[r2SCAN] W2AlInO8 (space group Pmmm): average nearest-neighbor distance around In (CN = 6) = 2.130 Å
[r2SCAN] Sr2Pd4InGa (space group C2/c): average nearest-neighbor distance around In (CN = 6) = 2.722 Å, average nearest-neighbor distance around Ga (CN = 6) = 2.575 Å
[PBEsol] ScInSi₂O₇ (space group C2, #5): average nearest-neighbor distance around In (CN = 6) = 2.180 Å, average nearest-neighbor distance around Sc (CN = 6) = 2.116 Å
[r2SCAN] Co₃TlInO₈ (space group Cm, #8): average nearest-neighbor distance around In (CN = 6) = 2.199 Å, average nearest-neighbor distance around Tl (CN = 6) = 2.262 Å
[r2SCAN] Sc₆InGaN₈ (space group C2, #5): average nearest-neighbor distance around In (CN = 6) = 2.298 Å, average nearest-neighbor distance around Ga (CN = 6) = 2.229 Å
[r2SCAN+D3(BJ)] In₂Sb₃GaTe₉ (space group Cm, #8): average nearest-neighbor distance around In (CN = 6) = 3.037 Å
[HSE06] Li₂ScInTe₄ (space group Fdd2, #43): average nearest-neighbor distance around In (CN = 6) = 2.981 Å
[HSE06] La₂InGaO₆ (space group P2₁/c, #14): average nearest-neighbor distance around In (CN = 6) = 2.158 Å, average nearest-neighbor distance around Ga (CN = 6) = 2.006 Å
[HSE06] In3GaV4O16 (space group C2): average nearest-neighbor distance around In (CN = 6) = 2.166 Å, average nearest-neighbor distance around Ga (CN = 6) = 2.067 Å
[r2SCAN] Pd₆InSn₇ (space group Cm, #8): average nearest-neighbor distance around In (CN = 6) = 2.840 Å, average nearest-neighbor distance around Sn (CN = 6) = 2.821 Å
[r2SCAN] Os2AlInO8 (space group P-1): average nearest-neighbor distance around In (CN = 6) = 2.142 Å